Relaxed structures from a DFT study of interstitial Ru at the perfect screw dislocation in Si (Fd-3m)

They can include metastable forms and reference structures, such as a clean host or a free molecule. Learned potentials proposed many of the starting structures, and made any amorphous part.

The defect in the dipole's cell (RuSi576, charge -2), relaxed in r2SCAN:
577
Lattice="20.3435 -18.8596 1.9249 19.8426 18.8596 -1.9245 0 0 15.3992" pbc="T T T"
Si 28.901 9.816 -0.943
Si 13.286 8.97 -0.706
Si 26.664 9.076 -0.724
Si 13.285 6.613 -0.634
Si 15.503 9.786 -0.56
Si 24.413 13.016 -0.57
Si 17.772 5.877 -0.465
Si 24.453 5.928 -0.529
Si 19.99 6.685 -0.452
Si 19.978 9.042 -0.495
Si 22.2 9.848 -0.533
Si 15.493 12.148 -0.532
Si 22.191 12.206 -0.482
Si 17.715 12.942 -0.447
Si 17.803 3.522 -0.323
Si 17.682 15.298 -0.316
Si 19.896 16.109 -0.287
Si 13.582 -0.454 0.049
Si 15.749 0.36 -0.03
Si 38.997 0.38 0.028
Si 19.816 18.461 -0.035
Ru 31.621 0.121 0.114
Si 5.589 0.441 0.09
Si 24.69 -3.482 0.377
Si 13.515 -2.812 0.361
Si 5.484 2.786 0.364
Si 34.376 3.378 0.44
Si 26.929 -2.688 0.51
Si 11.328 -3.701 0.649
Si 32.16 2.384 0.616
Si 7.719 3.508 0.61
Si 11.315 -6.019 0.726
Si 7.715 5.883 0.701
Si 29.155 -6.67 0.823
Si 30.035 6.66 0.865
Si 30.029 9.021 0.932
Si 9.931 6.655 1.042
Si 9.933 9.02 0.956
Si 9.062 -6.685 1.052
Si 31.377 -5.902 1.119
Si 31.338 -3.536 1.175
Si 27.799 3.63 1.22
Si 27.789 5.965 1.169
Si 12.164 9.779 1.171
Si 25.55 9.861 1.242
Si 12.212 2.676 1.347
Si 14.418 5.84 1.334
Si 25.547 12.223 1.305
Si 6.765 -2.663 1.384
Si 16.638 6.649 1.432
Si 23.334 6.71 1.405
Si 16.628 9.008 1.378
Si 23.324 9.068 1.375
Si 18.85 9.81 1.427
Si 14.367 12.959 1.369
Si 4.543 -3.482 1.505
Si 33.528 -2.697 1.487
Si 25.608 2.787 1.523
Si 14.435 3.483 1.486
Si 21.114 5.906 1.479
Si 18.837 12.166 1.469
Si 21.056 12.972 1.465
Si 10.293 -0.548 1.608
Si 18.932 2.737 1.634
Si 21.144 3.549 1.61
Si 21.024 15.327 1.605
Si 30.072 -0.369 1.755
Si 33.282 -0.299 1.774
Si 25.679 0.431 1.833
Si 23.467 -0.374 1.902
Si 2.172 0.417 1.915
Si 12.415 0.353 1.883
Si 19.009 0.386 1.901
Si 16.8 -0.433 1.952
Si 6.677 -0.339 2.033
Si 35.589 0.355 1.95
Si 19.135 -16.127 2.199
Si 21.351 -15.31 2.212
Si 21.312 -3.534 2.203
Si 16.848 -2.786 2.183
Si 23.532 -2.721 2.244
Si 21.344 -12.954 2.34
Si 19.101 -6.707 2.338
Si 21.323 -5.893 2.344
Si 14.633 -3.59 2.291
Si 35.627 2.703 2.279
Si 4.355 3.575 2.289
Si 16.843 -12.257 2.39
Si 23.565 -12.147 2.41
Si 16.867 -9.888 2.432
Si 23.577 -9.786 2.439
Si 19.092 -9.07 2.385
Si 14.641 -5.945 2.423
Si 14.613 -13.093 2.49
Si 25.822 -6.61 2.503
Si 28.085 -3.451 2.534
Si 10.16 -2.772 2.516
Si 12.421 -9.092 2.633
Si 25.799 -8.971 2.569
Si 12.425 -6.743 2.637
Si 31.167 3.494 2.585
Si 28.061 -5.829 2.692
Si 8.817 2.866 2.656
Si 31.148 5.851 2.738
Si 8.712 0.56 2.936
Si 28.901 9.828 2.91
Si 7.94 -5.864 3.043
Si 30.242 -2.522 3.032
Si 11.065 5.848 3.034
Si 32.506 -6.725 3.066
Si 28.925 2.918 3.133
Si 26.673 6.718 3.142
Si 13.286 8.991 3.135
Si 26.668 9.076 3.138
Si 7.949 -3.494 3.161
Si 11.067 3.482 3.178
Si 13.292 6.631 3.214
Si 24.453 5.929 3.324
Si 15.505 9.794 3.281
Si 22.196 9.843 3.313
Si 15.492 12.156 3.302
Si 24.407 13.006 3.269
Si 34.677 -3.531 3.404
Si 28.812 0.637 3.421
Si 24.479 3.572 3.445
Si 17.764 5.872 3.381
Si 19.985 6.68 3.393
Si 19.974 9.037 3.352
Si 22.185 12.201 3.365
Si 17.715 12.947 3.399
Si 36.905 -2.771 3.548
Si 3.391 -2.714 3.486
Si 15.576 2.695 3.468
Si 17.792 3.514 3.52
Si 17.688 15.304 3.53
Si 22.267 2.767 3.553
Si 19.901 16.111 3.563
Si 3.235 -0.374 3.823
Si 20.144 -0.4 3.84
Si 26.739 -0.359 3.83
Si 36.827 -0.419 3.796
Si 15.622 0.354 3.826
Si 22.346 0.414 3.8
Si 39.046 0.385 3.848
Si 19.829 18.462 3.831
Si 13.395 -0.46 3.931
Si 5.403 0.437 3.901
Si 32.525 0.389 3.979
Si 22.485 -16.093 4.108
Si 17.971 -3.57 4.121
Si 20.184 -2.753 4.095
Si 18.005 -15.349 4.154
Si 24.668 -3.492 4.234
Si 13.501 -2.804 4.209
Si 5.472 2.795 4.212
Si 17.999 -12.994 4.288
Si 24.69 -12.93 4.336
Si 20.22 -12.183 4.272
Si 20.225 -9.826 4.31
Si 22.449 -9.019 4.348
Si 15.767 -6.729 4.334
Si 22.453 -6.66 4.294
Si 17.986 -5.925 4.255
Si 26.896 -2.69 4.348
Si 34.518 3.498 4.274
Si 15.761 -9.087 4.371
Si 24.677 -5.853 4.386
Si 32.295 2.705 4.437
Si 13.532 -12.245 4.456
Si 26.915 -12.145 4.503
Si 13.543 -9.892 4.513
Si 26.925 -9.787 4.51
Si 11.267 -3.525 4.463
Si 7.659 3.684 4.494
Si 11.273 -5.9 4.561
Si 30.431 -0.443 4.609
Si 7.675 6.003 4.564
Si 29.173 -6.67 4.67
Si 30.018 6.666 4.72
Si 29.156 -9.031 4.751
Si 9.939 9.024 4.803
Si 30.023 9.025 4.784
Si 9.057 -6.667 4.909
Si 9.929 6.666 4.885
Si 31.409 -5.942 4.961
Si 31.406 -3.587 4.953
Si 12.171 9.775 5.028
Si 27.791 3.583 5.132
Si 27.786 5.939 5.053
Si 25.536 9.877 5.086
Si 6.77 -2.693 5.206
Si 12.221 2.646 5.223
Si 14.416 5.828 5.18
Si 16.626 9.008 5.224
Si 23.318 9.069 5.223
Si 25.532 12.231 5.155
Si 14.388 12.92 5.232
Si 4.545 -3.497 5.344
Si 14.443 3.466 5.339
Si 21.107 5.907 5.326
Si 16.636 6.646 5.28
Si 23.325 6.71 5.253
Si 18.85 9.811 5.275
Si 18.837 12.17 5.318
Si 21.058 12.977 5.314
Si 33.602 -2.774 5.37
Si 25.582 2.793 5.388
Si 8.688 0.529 5.459
Si 18.922 2.738 5.478
Si 21.135 3.55 5.455
Si 21.027 15.335 5.457
Si 6.564 -0.37 5.74
Si 18.999 0.385 5.718
Si 25.631 0.445 5.713
Si 16.805 -0.435 5.75
Si 23.431 -0.371 5.776
Si 33.678 -0.428 5.795
Si 2.191 0.416 5.808
Si 35.841 0.369 5.816
Si 12.311 0.322 5.877
Si 19.15 -16.124 6.037
Si 16.842 -2.786 6.022
Si 21.365 -15.317 6.056
Si 14.629 -3.594 6.135
Si 21.304 -3.531 6.056
Si 23.518 -2.717 6.099
Si 35.673 2.712 6.131
Si 4.354 3.57 6.144
Si 21.351 -12.96 6.185
Si 16.885 -12.209 6.239
Si 19.106 -9.05 6.236
Si 19.104 -6.695 6.191
Si 21.324 -5.888 6.195
Si 14.665 -13.009 6.345
Si 23.572 -12.158 6.258
Si 16.885 -9.853 6.283
Si 23.572 -9.801 6.286
Si 25.803 -6.657 6.347
Si 14.642 -5.949 6.263
Si 25.801 -9.02 6.414
Si 12.417 -6.73 6.439
Si 28.032 -3.514 6.386
Si 8.822 2.752 6.363
Si 12.413 -9.086 6.456
Si 28.031 -5.877 6.529
Si 10.17 -2.881 6.51
Si 31.135 3.482 6.465
Si 31.137 5.852 6.583
Si 10.274 -0.575 6.783
Si 28.895 9.828 6.759
Si 32.515 -6.733 6.93
Si 7.922 -5.859 6.9
Si 30.29 -2.923 6.892
Si 11.048 5.84 6.876
Si 7.919 -3.494 7.038
Si 30.452 -0.604 6.967
Si 28.911 2.776 7.04
Si 11.035 3.474 7
Si 26.646 6.761 6.974
Si 13.29 8.96 6.981
Si 26.654 9.102 6.978
Si 13.286 6.606 7.058
Si 15.506 9.776 7.138
Si 24.41 13.019 7.126
Si 17.77 5.879 7.232
Si 24.44 5.937 7.175
Si 19.989 6.685 7.245
Si 19.975 9.043 7.202
Si 22.197 9.849 7.164
Si 15.498 12.135 7.17
Si 22.187 12.209 7.218
Si 34.724 -3.585 7.279
Si 3.403 -2.714 7.332
Si 15.593 2.702 7.326
Si 24.455 3.58 7.303
Si 17.717 12.938 7.256
Si 36.932 -2.782 7.41
Si 22.244 2.772 7.405
Si 17.802 3.523 7.374
Si 17.689 15.293 7.399
Si 19.899 16.107 7.422
Si 13.586 -0.453 7.747
Si 3.347 -0.373 7.696
Si 20.082 -0.401 7.692
Si 26.653 -0.384 7.71
Si 36.917 -0.433 7.703
Si 32.479 0.327 7.715
Si 15.756 0.361 7.667
Si 22.278 0.418 7.652
Si 39.089 0.388 7.723
Si 19.813 18.456 7.703
Si 5.579 0.438 7.791
Si 20.169 -2.753 7.946
Si 22.484 -16.091 7.968
Si 18.039 -15.337 8.003
Si 17.957 -3.565 7.971
Si 28.743 0.575 7.984
Si 18.016 -12.983 8.137
Si 20.233 -12.18 8.12
Si 22.447 -6.666 8.143
Si 17.976 -5.921 8.106
Si 24.65 -3.51 8.079
Si 13.517 -2.811 8.06
Si 5.478 2.782 8.065
Si 34.531 3.475 8.119
Si 24.69 -12.934 8.195
Si 20.23 -9.825 8.159
Si 15.758 -9.081 8.224
Si 22.45 -9.023 8.196
Si 15.756 -6.725 8.188
Si 24.669 -5.869 8.229
Si 26.87 -2.711 8.208
Si 13.528 -12.228 8.307
Si 11.329 -3.698 8.348
Si 32.312 2.663 8.257
Si 7.714 3.501 8.31
Si 26.907 -12.138 8.401
Si 13.529 -9.864 8.362
Si 26.914 -9.789 8.388
Si 11.315 -6.016 8.426
Si 7.71 5.874 8.401
Si 29.158 -6.691 8.518
Si 29.152 -9.05 8.603
Si 30.022 6.678 8.568
Si 30.027 9.036 8.634
Si 9.928 6.639 8.742
Si 9.931 9 8.657
Si 9.06 -6.675 8.753
Si 31.399 -5.986 8.835
Si 31.414 -3.646 8.864
Si 27.763 3.695 8.924
Si 27.766 6.018 8.87
Si 12.173 9.727 8.874
Si 25.541 9.881 8.942
Si 12.212 2.676 9.047
Si 14.418 5.838 9.033
Si 25.542 12.238 9.005
Si 6.762 -2.663 9.085
Si 16.639 6.647 9.133
Si 23.326 6.717 9.109
Si 16.628 9.005 9.082
Si 23.319 9.075 9.076
Si 18.85 9.808 9.129
Si 14.378 12.909 9.09
Si 4.539 -3.479 9.204
Si 33.609 -2.817 9.21
Si 25.581 2.795 9.228
Si 14.436 3.482 9.185
Si 21.107 5.909 9.182
Si 18.835 12.165 9.175
Si 21.054 12.972 9.168
Si 10.293 -0.547 9.307
Si 18.924 2.738 9.337
Si 21.133 3.552 9.316
Si 21.02 15.326 9.316
Si 33.601 -0.471 9.579
Si 23.352 -0.379 9.622
Si 2.168 0.411 9.636
Si 12.418 0.353 9.583
Si 19.002 0.388 9.615
Si 25.518 0.433 9.559
Si 35.782 0.351 9.643
Si 16.796 -0.431 9.659
Si 6.67 -0.339 9.735
Si 19.159 -16.121 9.897
Si 21.367 -15.307 9.912
Si 21.294 -3.539 9.904
Si 16.847 -2.784 9.886
Si 23.505 -2.724 9.945
Si 21.349 -12.953 10.04
Si 19.1 -6.701 10.038
Si 21.318 -5.894 10.044
Si 14.633 -3.588 9.992
Si 35.661 2.697 9.992
Si 4.349 3.566 9.994
Si 16.886 -12.219 10.087
Si 23.567 -12.153 10.11
Si 16.883 -9.861 10.132
Si 23.57 -9.796 10.138
Si 19.104 -9.057 10.085
Si 14.643 -5.943 10.125
Si 14.663 -13.022 10.184
Si 25.796 -6.64 10.199
Si 28.041 -3.515 10.232
Si 10.162 -2.77 10.216
Si 12.421 -9.087 10.335
Si 25.789 -8.994 10.269
Si 12.426 -6.739 10.338
Si 31.176 3.49 10.29
Si 28.031 -5.881 10.377
Si 28.767 0.597 10.42
Si 8.814 2.864 10.357
Si 31.159 5.854 10.42
Si 8.71 0.558 10.635
Si 28.902 9.833 10.615
Si 7.939 -5.858 10.745
Si 30.291 -2.883 10.742
Si 11.064 5.843 10.737
Si 32.524 -6.792 10.779
Si 28.923 2.894 10.766
Si 26.659 6.756 10.839
Si 13.29 8.974 10.849
Si 26.661 9.103 10.837
Si 7.95 -3.491 10.861
Si 11.065 3.478 10.88
Si 13.293 6.618 10.92
Si 24.448 5.938 11.027
Si 15.508 9.782 10.993
Si 22.194 9.844 11.017
Si 15.495 12.14 11.028
Si 24.408 13.008 10.974
Si 17.763 5.872 11.085
Si 19.983 6.68 11.098
Si 19.973 9.037 11.055
Si 22.186 12.201 11.068
Si 17.714 12.944 11.108
Si 34.688 -3.594 11.155
Si 3.388 -2.716 11.192
Si 15.575 2.697 11.172
Si 17.791 3.514 11.225
Si 24.468 3.58 11.151
Si 36.899 -2.786 11.264
Si 30.485 -0.622 11.347
Si 22.26 2.771 11.258
Si 17.674 15.301 11.251
Si 19.888 16.109 11.274
Si 26.8 -0.329 11.434
Si 3.232 -0.377 11.54
Si 15.622 0.356 11.534
Si 22.332 0.421 11.547
Si 13.395 -0.459 11.634
Si 20.135 -0.398 11.567
Si 36.785 -0.443 11.597
Si 32.587 0.322 11.579
Si 5.401 0.435 11.61
Si 39.012 0.369 11.597
Si 19.808 18.458 11.564
Si 22.478 -16.098 11.819
Si 17.971 -3.568 11.826
Si 20.184 -2.751 11.803
Si 18.03 -15.348 11.858
Si 24.664 -3.486 11.923
Si 13.503 -2.803 11.911
Si 5.469 2.793 11.917
Si 18.01 -12.991 11.991
Si 24.682 -12.94 12.04
Si 20.228 -12.182 11.976
Si 20.228 -9.824 12.012
Si 22.45 -9.02 12.049
Si 15.769 -6.726 12.038
Si 22.451 -6.659 11.994
Si 17.988 -5.923 11.959
Si 26.887 -2.67 12.03
Si 34.517 3.468 11.983
Si 15.766 -9.083 12.074
Si 24.674 -5.852 12.082
Si 32.304 2.65 12.114
Si 13.546 -12.24 12.156
Si 26.907 -12.162 12.204
Si 13.547 -9.887 12.214
Si 26.91 -9.809 12.211
Si 11.268 -3.523 12.163
Si 7.657 3.681 12.197
Si 11.275 -5.897 12.262
Si 7.672 6 12.267
Si 29.139 -9.062 12.449
Si 29.143 -6.71 12.369
Si 30.04 6.649 12.419
Si 9.933 9.022 12.509
Si 30.032 9.013 12.479
Si 9.058 -6.663 12.611
Si 9.925 6.664 12.588
Si 31.396 -6.058 12.669
Si 31.408 -3.745 12.691
Si 27.798 5.948 12.708
Si 12.168 9.764 12.739
Si 27.799 3.601 12.758
Si 25.538 9.877 12.795
Si 6.772 -2.693 12.907
Si 12.22 2.646 12.926
Si 14.416 5.827 12.888
Si 16.628 9.004 12.934
Si 23.319 9.07 12.926
Si 25.535 12.231 12.861
Si 14.372 12.936 12.94
Si 4.548 -3.497 13.048
Si 14.442 3.466 13.044
Si 21.109 5.908 13.03
Si 16.637 6.643 12.987
Si 23.327 6.712 12.958
Si 18.851 9.81 12.979
Si 18.84 12.167 13.022
Si 21.061 12.976 13.017
Si 33.543 -2.781 13.06
Si 25.606 2.795 13.072
Si 8.691 0.53 13.158
Si 18.925 2.737 13.183
Si 21.137 3.552 13.163
Si 21.03 15.332 13.157
Si 6.57 -0.371 13.442
Si 18.999 0.385 13.438
Si 25.779 0.455 13.409
Si 16.804 -0.434 13.461
Si 23.532 -0.354 13.479
Si 2.177 0.413 13.524
Si 12.309 0.322 13.578
Si 35.563 0.289 13.565
Si 16.843 -2.785 13.727
Si 30.303 -0.712 13.658
Si 33.281 -0.474 13.668
Si 19.131 -16.138 13.761
Si 21.349 -15.327 13.767
Si 14.63 -3.594 13.837
Si 21.321 -3.522 13.757
Si 23.542 -2.703 13.801
Si 4.351 3.57 13.847
Si 21.342 -12.97 13.893
Si 16.881 -12.22 13.94
Si 19.107 -9.052 13.938
Si 19.111 -6.693 13.894
Si 21.333 -5.881 13.899
Si 35.593 2.647 13.873
Si 14.662 -13.029 14.044
Si 23.563 -12.166 13.962
Si 16.885 -9.86 13.985
Si 23.564 -9.81 13.989
Si 25.789 -6.67 14.043
Si 14.644 -5.948 13.966
Si 25.79 -9.03 14.114
Si 12.419 -6.73 14.139
Si 28.009 -3.539 14.06
Si 8.825 2.753 14.063
Si 12.418 -9.087 14.158
Si 28.01 -5.897 14.226
Si 10.171 -2.881 14.21
Si 31.196 3.444 14.188
Si 31.166 5.826 14.283
Si 30.238 -2.893 14.497
Si 10.273 -0.576 14.485
Si 7.923 -5.86 14.602
Si 28.935 2.874 14.639
Si 11.047 5.845 14.579
Si 32.511 -6.747 14.658
Si 7.921 -3.495 14.739
Si 11.035 3.477 14.702
Si 26.669 6.727 14.669
Si 34.663 -3.562 14.989
Si 3.406 -2.715 15.032
Si 15.594 2.701 15.028
Si 24.48 3.571 14.997
Si 36.884 -2.773 15.116
Si 29.097 0.594 15.062
Si 22.267 2.768 15.102
Si 22.343 0.415 15.349
Si 3.36 -0.373 15.393
Si 20.125 -0.399 15.393
Si 26.939 -0.356 15.408
Si 36.785 -0.423 15.414
Si 20.182 -2.751 15.647
Si 22.479 -16.093 15.675
Si 17.976 -15.376 15.716
Si 17.967 -3.563 15.672
Si 17.988 -13.014 15.844
Si 20.212 -12.195 15.824
Si 22.461 -6.658 15.846
Si 17.981 -5.92 15.807
Si 24.689 -12.934 15.898
Si 20.224 -9.834 15.861
Si 15.76 -9.082 15.924
Si 22.449 -9.02 15.898
Si 15.761 -6.725 15.888
Si 24.688 -5.85 15.93
Si 13.535 -12.231 16.009
Si 26.905 -12.132 16.102
Si 13.535 -9.867 16.062
Si 26.914 -9.782 16.089
Si 29.149 -9.032 16.304
